- monoclinic IrK3O6Rb2 (C2/m): DFT-r2SCAN electron band mass 24.00 m_0
- cubic AlIrZnZr (F-43m): DFT-r2SCAN electron band mass 0.82 m_0